CoAu3 (space group Pm-3m)
functional: GGA-PBEsol
remark: not the ground state
mass per unit volume: 17.35 g/cm³
mean nearest-neighbor separation: 2.802 Å
unit-cell parameter a: 3.962 Å
mean distance d_avg of the 12 nearest atoms from the Au site: 2.802 Å

MnTe (space group P63/mmc)
functional: GGA-PBEsol
remark: not the ground state; doubtful
mass per unit volume: 7.533 g/cm³
mean nearest-neighbor separation: 2.740 Å
unit-cell parameter a: 4.096 Å
lattice parameter c: 5.539 Å
mean distance d_avg of the 6 nearest atoms from the Te site: 2.740 Å
experiment: MnTe (hexagonal, P63/mmc): density 6 g/cm³ (298 K)